When Pt₃RhCu₂Al₆ [I4mm, no. 107] is calculated with r2SCAN+SOC (remark: doubtful: the cell and its end members may not have kept one structure), the mixing energy relative to Rh₂CuAl₃ and Pt₂CuAl₃ in the P4/mmm structure is 5.333 meV per atom.